Relaxed structures from a DFT study of a Ga vacancy near the interface of HfO2 on GaN(0001)

They can include metastable forms and reference structures, such as a clean host or a free molecule. Learned potentials proposed many of the starting structures, and made any amorphous part.

A periodic cell (Ga74H4Hf36N75O73, charge +2, net moment 1 μB), relaxed in HSE06:
262
Lattice="11.4785 0 0 -0.4415 11.47 0 0.3635 -0.1144 23.3649" pbc="T T T"
N 8.908 2.619 0.029
N 5.773 3.421 0.05
N 6.714 0.447 0.078
N 0.569 1.63 0.142
N 2.562 4.022 0.124
N 10.932 4.752 0.136
N 4.867 6.423 0.11
N 10.258 7.896 0.076
N 0.988 10.286 0.111
N 1.835 7.074 0.221
N 6.999 8.66 0.202
N 4.158 9.369 0.203
N 3.647 1.016 0.319
N 7.996 5.665 0.256
N 9.327 10.957 0.309
Ga 4.366 4.599 0.727
Ga 0.539 8.471 0.73
Ga 8.822 9.105 0.703
Ga 8.477 0.867 0.791
Ga 5.38 1.659 0.848
Ga 10.695 2.93 0.775
Ga 7.541 3.814 0.771
Ga 1.226 5.284 0.81
Ga 9.813 6.14 0.827
Ga 5.839 10.108 0.844
Ga 2.79 10.628 0.758
Ga 2.23 2.236 0.89
Ga 6.629 6.884 0.945
Ga 3.561 7.647 0.939
Ga -0.344 11.431 0.967
N 7.561 3.821 2.745
N 4.435 4.582 2.716
N 0.496 8.412 2.715
N 8.873 9.15 2.706
N 2.724 10.683 2.745
N 8.456 0.772 2.75
N 5.364 1.553 2.783
N 2.258 2.263 2.822
N 10.658 3.005 2.76
N 1.336 5.318 2.764
N 9.76 6.113 2.774
N 6.655 6.866 2.842
N 3.57 7.633 2.846
N 5.817 9.988 2.79
N -0.384 11.433 2.865
Ga 6.698 0.287 3.424
Ga 3.6 0.99 3.408
Ga 8.889 2.542 3.407
Ga 5.785 3.339 3.396
Ga 2.685 4.062 3.397
Ga 11.06 4.799 3.399
Ga 8.005 5.591 3.425
Ga 4.885 6.335 3.426
Ga 1.772 7.108 3.387
Ga 10.204 7.906 3.375
Ga 7.125 8.678 3.401
Ga 4.05 9.438 3.403
Ga 0.972 10.161 3.414
Ga 9.303 10.922 3.401
Ga 0.489 1.761 3.455
N 1.781 7.091 5.347
N 10.193 7.878 5.34
N 6.688 0.235 5.371
N 3.597 0.976 5.368
N 0.489 1.755 5.403
N 8.881 2.516 5.375
N 5.787 3.299 5.358
N 2.699 4.045 5.36
N 11.067 4.798 5.363
N 7.995 5.578 5.378
N 4.904 6.337 5.365
N 7.123 8.643 5.361
N 4.039 9.398 5.354
N 0.947 10.159 5.37
N 9.318 10.921 5.359
Ga 3.558 7.607 5.931
Ga 8.451 0.723 6.011
Ga 5.363 1.503 5.988
Ga 2.269 2.251 5.99
Ga 10.641 3.025 6.029
Ga 7.555 3.79 6
Ga 4.459 4.565 5.995
Ga 1.355 5.298 5.981
Ga 9.765 6.094 5.991
Ga 6.668 6.864 5.992
Ga 0.468 8.38 5.979
Ga 8.883 9.147 6.014
Ga 5.801 9.913 5.989
Ga 2.716 10.657 5.992
Ga 11.084 11.428 5.994
N 5.377 1.477 7.945
N 3.526 7.571 7.879
N 0.453 8.371 7.936
N 5.79 9.879 7.948
N 8.452 0.685 7.973
N 2.284 2.223 7.951
N 10.646 3.008 8.011
N 7.554 3.769 7.965
N 4.463 4.576 7.955
N 1.355 5.267 7.953
N 9.758 6.079 7.956
N 6.657 6.859 7.962
N 8.89 9.143 7.977
N 2.728 10.61 7.956
N 11.092 11.422 7.957
Ga 3.618 0.93 8.546
Ga 1.768 7.079 8.47
Ga 4.041 9.294 8.53
Ga 6.683 0.178 8.595
Ga 0.519 1.718 8.59
Ga 8.865 2.464 8.58
Ga 5.761 3.277 8.559
Ga 2.716 4.01 8.562
Ga 11.062 4.813 8.619
Ga 7.988 5.572 8.556
Ga 4.865 6.379 8.553
Ga 10.179 7.853 8.626
Ga 7.133 8.643 8.612
Ga 0.939 10.147 8.551
Ga 9.35 10.909 8.655
O 1.514 7.008 10.338
N 3.655 0.834 10.479
N 5.707 3.31 10.502
N 2.729 3.979 10.523
N 7.956 5.555 10.511
N 4.785 6.622 10.55
N 4.112 9.014 10.507
N 0.965 10.12 10.501
N 6.682 0.127 10.566
N 0.551 1.714 10.573
N 8.846 2.427 10.563
N 11.051 4.806 10.633
N 10.169 7.836 10.596
N 7.168 8.654 10.569
N 9.39 10.92 10.642
Ga 10.641 2.978 11.042
Ga 7.5 3.752 10.998
Ga 5.383 1.468 11.127
Ga 2.371 2.144 11.109
Ga 1.411 5.264 11.073
Ga 6.699 6.891 11.101
Ga 0.454 8.382 11.065
Ga 2.758 10.492 11.114
Ga 8.424 0.621 11.237
N 4.067 7.72 11.158
Ga 4.397 4.597 11.283
Ga 9.677 6.082 11.299
Ga 8.908 9.133 11.344
Ga 5.796 9.822 11.259
Ga 11.171 11.402 11.279
O 2.109 5.628 12.724
O 7.475 3.635 12.85
O 5.444 1.244 12.929
O 10.562 2.8 12.914
O 6.561 6.756 12.936
O 0.757 8.528 12.927
H 8.911 9.195 12.896
O 2.675 10.723 12.924
O 2.495 1.962 12.994
O 5.435 9.557 13.047
O 4.717 4.222 13.094
O 9.322 6.221 13.119
O 0.429 0.038 13.164
O 8.307 0.625 13.235
Hf 8.813 2.504 13.897
Hf 1.28 6.867 13.946
Hf 3.965 0.822 14.038
Hf 0.68 2.008 13.988
Hf 6.491 5.011 14.046
Hf 5.616 8.043 14.265
Hf 1.212 10.101 14.312
O 4.724 6.217 14.564
O 11.332 5.832 14.742
O 1.567 3.661 14.759
Hf 3.647 4.437 14.886
O 7.176 9.12 14.941
O 8.553 4.183 15.031
Hf 7.131 11.237 15.025
Hf 9.347 6.094 15.053
O 10.339 1.995 15.342
O 2.39 6.002 15.438
O 1.556 8.289 15.417
O 2.845 10.764 15.357
O 5.609 0.434 15.525
O 3.862 2.325 15.547
O 7.296 6.382 15.544
O 1.32 1.015 15.587
O 7.794 1.768 15.689
O 5.672 4.076 15.675
O 11.32 10.053 15.794
O 4.387 8.579 15.981
O 8.765 10.835 16.089
Hf 0.764 4.79 16.311
O 9.702 7.789 16.326
Hf 11.107 0.289 16.715
Hf 5.85 2.243 16.78
O 10.08 4.911 16.832
Hf 8.008 8.914 16.765
Hf 4.242 10.514 16.824
Hf 9.219 2.994 16.931
Hf 3.084 7.302 16.86
O 2.684 4.232 17.011
O 6.382 10.297 17.026
Hf 2.43 2.113 17.175
O 4.624 5.924 17.211
Hf 0.035 8.565 17.24
O 0.354 3.137 17.308
Hf 6.613 5.586 17.442
O 7.37 3.544 17.519
O 0.594 6.462 17.484
O 3.601 0.507 17.829
O 2.041 8.894 17.842
O 6.88 7.623 17.917
O 1.051 0.909 18.101
O 9.911 1.456 18.052
O 4.394 2.807 18.203
O 10.677 10.204 18.179
O 6.132 0.901 18.331
Hf 10.344 5.771 18.745
O 8.393 5.928 18.672
O 8.238 9.595 18.722
Hf 3.735 4.773 18.777
O 4.511 9.79 18.75
O 3.03 6.733 18.912
O 10.572 7.759 19.104
Hf 11.564 2.304 19.245
O 5.767 4.937 19.235
Hf 6.431 10.585 19.159
O 2.053 3.24 19.327
O 10.174 3.847 19.427
Hf 4.382 1.092 19.706
Hf 2.911 8.913 19.689
Hf 7.895 7.639 19.796
Hf 9.724 10.516 19.946
O 8.394 0.2 20.405
O 2.516 10.708 20.441
O 11.357 0.64 20.462
O 6.476 8.964 20.48
O 5.797 0.05 20.746
O 5.597 2.498 20.719
O 3.857 4.752 20.945
O 9.993 5.984 20.933
O 1.465 7.956 20.881
O 4.074 7.901 21.032
O 9.114 8.762 20.994
O 2.862 1.581 21.149
Hf 6.131 4.42 21.145
O 1.285 5.299 21.08
O 7.962 3.493 21.191
O 6.888 6.474 21.183
O 11.266 9.864 21.156
O 11.62 2.958 21.26
Hf 10.93 7.844 21.285
Hf 7.175 1.369 21.509
Hf 2.101 3.471 21.461
Hf 1.491 -0.053 21.602
Hf 9.989 4.035 21.599
Hf 2.697 6.508 21.586
Hf 5.774 8.061 22.101
H 8.235 5.79 22.634
H 3.985 1.005 22.671
H 9.778 10.881 22.665

A periodic cell (Ga74H4Hf36N75O73, charge +2, net moment 1 μB), relaxed in HSE06:
262
Lattice="11.4785 0 0 -0.4415 11.47 0 0.3635 -0.1144 23.3649" pbc="T T T"
N 8.909 2.638 0.025
N 5.765 3.448 0.044
N 6.718 0.459 0.065
N 0.575 1.656 0.126
N 2.559 4.039 0.13
N 10.937 4.763 0.131
N 4.863 6.436 0.118
N 10.26 7.902 0.062
N 0.985 10.298 0.096
N 7.998 5.674 0.248
N 1.836 7.083 0.224
N 7.002 8.665 0.194
N 4.158 9.379 0.193
N 3.649 1.032 0.306
N 9.328 10.973 0.287
Ga 4.362 4.616 0.734
Ga 0.538 8.481 0.719
Ga 8.827 9.116 0.685
Ga 2.792 10.642 0.743
Ga 8.479 0.883 0.781
Ga 5.382 1.677 0.83
Ga 10.695 2.949 0.775
Ga 7.536 3.828 0.767
Ga 1.223 5.298 0.819
Ga 9.816 6.149 0.819
Ga 5.841 10.118 0.829
Ga 2.234 2.248 0.89
Ga 6.633 6.891 0.946
Ga 3.559 7.662 0.942
Ga -0.345 11.453 0.948
N 8.46 0.788 2.735
N 7.563 3.833 2.736
N 4.438 4.597 2.72
N 0.5 8.423 2.7
N 8.881 9.164 2.686
N 2.726 10.699 2.725
N 5.369 1.568 2.763
N 2.259 2.279 2.814
N 10.66 3.021 2.756
N 1.339 5.334 2.765
N 9.766 6.125 2.766
N 6.66 6.876 2.842
N 3.576 7.646 2.845
N 5.823 10.003 2.771
N -0.383 11.451 2.843
Ga 6.701 0.302 3.409
Ga 3.606 1.007 3.392
Ga 0.49 1.774 3.446
Ga 8.891 2.555 3.402
Ga 5.79 3.349 3.388
Ga 2.685 4.076 3.393
Ga 11.065 4.814 3.4
Ga 8.015 5.598 3.417
Ga 4.888 6.349 3.431
Ga 1.776 7.125 3.386
Ga 10.21 7.92 3.366
Ga 7.134 8.695 3.382
Ga 4.055 9.457 3.386
Ga 0.971 10.175 3.393
Ga 9.306 10.936 3.385
N 3.602 1.002 5.341
N 5.796 3.305 5.349
N 1.792 7.108 5.344
N 10.203 7.891 5.33
N 7.137 8.66 5.335
N 4.045 9.424 5.328
N 0.942 10.171 5.338
N 9.319 10.935 5.34
N 6.694 0.25 5.351
N 0.489 1.767 5.388
N 8.884 2.531 5.369
N 2.7 4.058 5.351
N 11.083 4.813 5.363
N 8.013 5.58 5.368
N 4.913 6.348 5.38
Ga 3.565 7.649 5.923
Ga 8.454 0.735 6.001
Ga 5.367 1.507 5.983
Ga 2.268 2.263 5.978
Ga 10.645 3.039 6.02
Ga 7.558 3.798 6.005
Ga 4.461 4.554 5.973
Ga 1.371 5.317 5.987
Ga 9.781 6.109 5.985
Ga 6.703 6.882 5.954
Ga 0.479 8.399 5.975
Ga 8.894 9.162 6.002
Ga 5.809 9.926 5.972
Ga 2.709 10.683 5.96
Ga 11.086 11.438 5.976
N 11.525 -0.037 7.933
N 5.379 1.475 7.938
N 2.271 2.242 7.932
N 4.468 4.558 7.948
N 9.78 6.091 7.949
N 6.704 6.867 7.927
N 3.561 7.623 7.876
N 0.478 8.384 7.93
N 5.813 9.886 7.908
N 2.694 10.66 7.885
N 8.459 0.7 7.958
N 10.645 3.027 7.997
N 7.547 3.776 7.98
N 1.386 5.29 7.964
N 8.908 9.152 7.964
Ga 4.905 6.379 8.336
Ga 3.604 0.945 8.529
Ga 1.813 7.111 8.478
Ga 0.943 10.174 8.543
Ga 6.695 0.167 8.59
Ga 0.506 1.724 8.566
Ga 8.871 2.47 8.579
Ga 5.758 3.259 8.582
Ga 2.72 4.004 8.574
Ga 11.086 4.825 8.605
Ga 8.016 5.576 8.55
Ga 10.206 7.87 8.617
Ga 7.143 8.662 8.593
Ga 4.029 9.402 8.572
Ga 9.352 10.923 8.641
O 1.593 7.026 10.347
N 5.085 6.594 10.411
N 4.027 9.398 10.421
N 3.615 0.922 10.455
N 0.487 1.696 10.548
N 5.724 3.205 10.543
N 2.675 3.902 10.543
N 8.027 5.537 10.51
N 0.939 10.16 10.493
N 6.732 0.091 10.552
N 8.853 2.437 10.561
N 11.093 4.805 10.614
N 10.214 7.85 10.588
N 7.21 8.696 10.554
N 9.388 10.941 10.629
Ga 10.636 2.991 11.042
Ga 7.506 3.741 11.003
Ga 5.395 1.332 11.098
Ga 2.271 2.087 11.086
Ga 1.443 5.276 11.062
Ga 0.515 8.405 11.055
Ga 2.757 10.567 11.078
Ga 8.422 0.624 11.235
Ga 7.009 6.972 11.208
Ga 5.673 9.758 11.189
N 4.524 6.019 11.252
Ga 9.773 6.082 11.284
Ga 8.953 9.178 11.327
Ga 11.149 11.399 11.282
Ga 4.294 4.038 11.534
O 2.064 5.66 12.719
O 7.468 3.604 12.849
O 5.438 1.102 12.909
O 10.573 2.827 12.924
O 0.783 8.528 12.933
H 8.945 9.19 12.882
O 2.616 10.801 12.92
O 2.47 1.975 12.98
O 6.635 6.673 12.956
O 5.348 9.29 12.97
O 9.387 6.258 13.095
O 0.4 0.05 13.175
O 8.321 0.636 13.259
O 4.698 3.95 13.316
Hf 8.834 2.505 13.914
Hf 3.948 0.84 14.044
Hf 0.689 2.02 14.002
Hf 1.255 6.854 13.969
Hf 6.489 4.935 14.074
Hf 5.647 7.967 14.301
Hf 1.209 10.109 14.288
O 4.749 6.13 14.505
O 1.595 3.639 14.808
O 11.313 5.795 14.752
O 7.161 9.156 14.919
O 8.508 4.207 15.017
Hf 9.332 6.102 15.034
Hf 3.708 4.446 15.142
Hf 7.16 11.254 15.057
O 2.861 10.747 15.343
O 10.339 1.998 15.353
O 1.527 8.281 15.449
O 5.625 0.42 15.549
O 2.372 5.994 15.462
O 7.273 6.415 15.548
O 1.331 1.005 15.598
O 3.897 2.306 15.627
O 7.809 1.777 15.724
O 5.764 4.068 15.792
O 11.312 10.052 15.782
O 4.376 8.518 15.999
O 8.765 10.815 16.123
Hf 0.728 4.757 16.316
O 9.687 7.782 16.313
Hf 11.101 0.267 16.717
Hf 5.869 2.197 16.836
O 10.057 4.916 16.821
Hf 7.956 8.856 16.756
Hf 4.242 10.475 16.81
Hf 3.028 7.294 16.887
Hf 9.241 2.976 16.981
O 6.373 10.267 17.039
O 2.621 4.177 17.065
O 4.531 5.794 17.115
Hf 2.424 2.06 17.198
Hf 0.02 8.557 17.221
O 0.275 3.117 17.325
Hf 6.589 5.523 17.443
O 0.6 6.441 17.486
O 7.399 3.511 17.596
O 3.611 0.468 17.835
O 6.824 7.58 17.921
O 2.015 8.882 17.871
O 1.042 0.889 18.12
O 9.897 1.41 18.074
O 4.374 2.775 18.247
O 10.68 10.189 18.175
O 6.149 0.882 18.372
Hf 10.335 5.754 18.737
O 8.382 5.915 18.652
O 8.234 9.54 18.706
O 4.503 9.767 18.75
Hf 3.69 4.731 18.806
O 3.06 6.719 18.915
O 10.572 7.737 19.094
O 5.726 4.942 19.225
Hf 6.429 10.544 19.162
Hf 11.539 2.285 19.261
O 2.011 3.232 19.352
O 10.134 3.822 19.411
Hf 4.37 1.046 19.727
Hf 2.909 8.898 19.703
Hf 7.882 7.603 19.793
Hf 9.72 10.483 19.933
O 8.389 0.157 20.395
O 2.529 10.704 20.444
O 11.334 0.621 20.479
O 6.473 8.934 20.478
O 5.583 2.465 20.732
O 5.794 0.01 20.759
O 9.978 5.967 20.921
O 1.472 7.931 20.886
O 3.853 4.719 20.962
O 4.072 7.884 21.042
O 9.112 8.736 20.984
O 2.845 1.572 21.144
Hf 6.109 4.39 21.148
O 1.292 5.288 21.073
O 11.277 9.836 21.126
O 7.942 3.464 21.179
O 6.877 6.443 21.186
O 11.577 2.954 21.262
Hf 10.932 7.822 21.271
Hf 7.173 1.335 21.488
Hf 2.059 3.451 21.493
Hf 1.485 -0.07 21.592
Hf 9.95 4.022 21.599
Hf 2.707 6.487 21.603
Hf 5.771 8.048 22.109
H 8.225 5.804 22.628
H 9.771 10.909 22.643
H 3.976 1.026 22.66

A periodic cell (Ga74H4Hf36N75O73, charge +1, net moment 2 μB), relaxed in HSE06:
262
Lattice="11.4785 0 0 -0.4415 11.47 0 0.3635 -0.1144 23.3649" pbc="T T T"
N 6.709 0.472 0.083
N 8.951 2.655 0.149
N 5.755 3.479 0.106
N 10.246 7.916 0.094
N 0.994 10.309 0.066
N 0.586 1.707 0.223
N 2.574 4.061 0.153
N 10.95 4.756 0.241
N 4.817 6.472 0.183
N 6.969 8.681 0.204
N 4.127 9.398 0.194
N 3.651 1.059 0.313
N 7.987 5.688 0.304
N 1.813 7.11 0.262
N 9.329 10.988 0.297
Ga 0.519 8.506 0.734
Ga 8.8 9.131 0.676
Ga 2.783 10.67 0.749
Ga 8.479 0.894 0.804
Ga 7.535 3.843 0.82
Ga 4.357 4.652 0.772
Ga 5.821 10.122 0.835
Ga 0.115 0.008 0.92
Ga 5.382 1.704 0.85
Ga 2.249 2.28 0.927
Ga 10.73 2.959 0.902
Ga 1.228 5.303 0.855
Ga 9.812 6.161 0.851
Ga 6.607 6.917 0.953
Ga 3.538 7.698 0.979
N 0.5 8.456 2.721
N 8.871 9.19 2.697
N 2.728 10.731 2.737
N 0.064 0.001 2.838
N 8.462 0.81 2.758
N 5.378 1.596 2.784
N 10.67 3.049 2.848
N 7.569 3.863 2.783
N 4.444 4.634 2.76
N 1.351 5.368 2.805
N 9.767 6.157 2.803
N 5.814 10.027 2.787
N 2.278 2.314 2.853
N 6.656 6.907 2.858
N 3.573 7.686 2.88
Ga 6.706 0.321 3.421
Ga 3.618 1.034 3.407
Ga 8.891 2.577 3.431
Ga 5.793 3.381 3.413
Ga 2.699 4.113 3.427
Ga 11.072 4.853 3.431
Ga 8.011 5.64 3.442
Ga 1.782 7.163 3.414
Ga 10.207 7.956 3.378
Ga 7.128 8.719 3.401
Ga 4.052 9.489 3.417
Ga 0.974 10.209 3.406
Ga 9.314 10.96 3.389
Ga 0.509 1.786 3.463
Ga 4.891 6.391 3.458
N 10.214 7.934 5.347
N 6.707 0.278 5.364
N 3.618 1.036 5.354
N 0.507 1.8 5.403
N 8.897 2.562 5.392
N 5.816 3.344 5.372
N 2.721 4.105 5.38
N 11.091 4.856 5.388
N 8.017 5.631 5.395
N 4.925 6.397 5.404
N 1.817 7.159 5.374
N 7.136 8.686 5.363
N 4.054 9.458 5.363
N 0.961 10.215 5.356
N 9.329 10.97 5.351
Ga 11.536 0.007 5.981
Ga 8.464 0.77 6.014
Ga 5.384 1.542 5.984
Ga 2.286 2.303 5.975
Ga 10.662 3.074 6.025
Ga 7.585 3.843 6.011
Ga 4.49 4.61 5.998
Ga 1.381 5.368 5.987
Ga 9.787 6.152 5.998
Ga 6.697 6.912 6.018
Ga 3.593 7.684 5.988
Ga 0.494 8.441 5.983
Ga 8.893 9.198 6.009
Ga 5.818 9.961 6.001
Ga 2.729 10.725 5.987
N 11.536 0.018 7.934
N 5.403 1.515 7.929
N 2.29 2.303 7.921
N 1.396 5.356 7.948
N 0.499 8.438 7.937
N 5.827 9.929 7.937
N 2.728 10.723 7.915
N 8.47 0.748 7.974
N 10.672 3.071 8.001
N 7.61 3.831 7.975
N 4.518 4.603 7.954
N 9.802 6.14 7.961
N 6.707 6.888 8.002
N 3.598 7.667 7.955
N 8.902 9.19 7.97
Ga 3.626 1.029 8.541
Ga 5.835 3.291 8.535
Ga 2.743 4.079 8.506
Ga 4.912 6.407 8.544
Ga 1.831 7.161 8.489
Ga 0.965 10.235 8.521
Ga 6.702 0.216 8.608
Ga 0.539 1.779 8.566
Ga 8.904 2.516 8.592
Ga 11.109 4.868 8.598
Ga 8.059 5.616 8.594
Ga 10.219 7.925 8.602
Ga 7.14 8.693 8.628
Ga 4.055 9.459 8.637
Ga 9.363 10.959 8.627
O 1.58 7.069 10.365
N 3.625 1.093 10.467
N 0.563 1.782 10.543
N 5.872 3.241 10.472
N 2.776 4.098 10.451
N 4.065 9.575 10.492
N 0.966 10.243 10.452
N 6.739 0.181 10.565
N 8.91 2.478 10.585
N 11.133 4.849 10.602
N 8.126 5.582 10.587
N 4.987 6.283 10.588
N 10.231 7.927 10.554
N 7.15 8.668 10.593
N 9.399 10.956 10.603
Ga 1.473 5.329 11.032
Ga 0.533 8.496 11.01
Ga 2.753 10.736 11.046
Ga 5.407 1.452 11.131
Ga 2.336 2.323 11.094
Ga 10.69 3.038 11.054
Ga 7.594 3.79 11.073
Ga 4.538 4.421 11.097
Ga 6.825 6.878 11.12
Ga 11.608 -0.005 11.217
Ga 8.454 0.657 11.191
Ga 9.865 6.179 11.278
Ga 8.922 9.182 11.306
Ga 5.723 9.874 11.252
N 4.221 6.97 11.418
O 0.853 8.523 12.83
O 2.503 11.058 12.845
O 5.339 1.272 12.933
O 10.597 2.786 12.915
O 4.629 4.227 12.95
O 1.781 5.412 12.882
O 6.612 6.639 12.943
H 8.938 9.187 12.864
O 2.32 2.615 12.979
O 7.503 3.688 12.957
O 0.354 0.046 13.107
O 8.318 0.566 13.174
O 10.115 6.453 13.177
O 5.668 9.67 13.162
Hf 8.846 2.444 13.876
Hf 0.665 6.776 13.902
Hf 0.658 1.884 14.013
Hf 6.218 4.892 14.137
Hf 3.989 0.716 14.181
Hf 3.016 4.332 14.203
Hf 5.764 7.986 14.213
Hf 1.232 10.102 14.226
O 4.542 6.046 14.683
Hf 7.066 11.106 14.838
O 7.283 9.012 14.944
O 1.993 0.845 15.123
O 8.981 4.033 15.052
Hf 9.248 6.094 15.132
O 3.053 10.308 15.141
O 11.185 5.577 15.217
O 10.473 1.768 15.345
O 1.424 3.371 15.269
O 2.167 5.979 15.286
O 1.035 8.191 15.262
O 4.05 2.487 15.353
O 7.224 6.322 15.36
O 5.608 0.308 15.529
O 7.815 1.664 15.594
O 6.182 3.961 15.847
O -0.035 10.265 15.78
O 4.614 8.382 15.909
O 8.693 10.801 16.03
O 9.721 7.846 16.177
Hf 3.596 6.818 16.541
Hf 0.9 4.936 16.663
Hf 10.872 0.211 16.754
Hf 5.973 2.145 16.751
Hf 8.063 8.901 16.816
Hf 4.219 10.299 16.8
Hf 2.654 2.133 16.879
Hf 9.223 3.014 16.903
O 6.34 10.124 17.04
O 2.778 4.319 17.075
O 9.075 5.249 17.101
Hf 0.13 8.555 17.063
O 4.99 5.724 17.298
O 3.585 0.424 17.626
O 0.922 1.396 17.576
O 11.069 3.795 17.605
Hf 6.956 5.319 17.62
O 2.113 8.835 17.602
O 0.28 6.51 17.724
O 7.469 3.193 17.773
O 7.211 7.421 17.917
O 9.873 1.438 18.075
O 4.374 2.696 18.145
O 10.674 10.11 18.152
O 6.11 0.792 18.336
O 3.098 6.623 18.613
O 8.233 9.615 18.75
O 4.494 9.652 18.725
Hf 3.855 4.682 18.83
Hf 10.124 5.551 18.902
Hf 11.535 2.371 19.241
Hf 6.396 10.498 19.157
O 1.954 3.321 19.337
O 5.836 4.708 19.295
O 8.176 5.627 19.329
O 10.051 7.564 19.288
Hf 2.866 8.676 19.481
Hf 4.378 1.001 19.628
O 10.029 3.684 19.743
Hf 7.942 7.588 19.884
Hf 9.706 10.476 19.96
O 11.503 0.57 20.238
O 2.495 10.551 20.249
O 8.399 0.15 20.431
O 6.451 8.901 20.466
O 5.749 -0.047 20.72
O 1.415 7.791 20.742
O 5.528 2.409 20.756
O 4.034 7.781 20.949
O 2.855 1.488 21.038
O 3.862 4.741 20.958
O 9.077 8.836 21.149
O 11.302 9.793 21.072
Hf 6.196 4.35 21.209
O 1.297 5.211 21.212
O 10.073 5.859 21.172
O 11.653 2.839 21.325
O 7.922 3.325 21.329
O 6.804 6.453 21.326
Hf 10.859 7.777 21.293
Hf 7.124 1.285 21.482
Hf 2.102 3.404 21.488
Hf 1.132 11.284 21.451
Hf 2.675 6.457 21.669
Hf 10.008 3.907 21.777
Hf 5.706 8.041 22.088
H 3.986 1.054 22.665
H 8.251 5.794 22.677
H 9.745 10.909 22.651
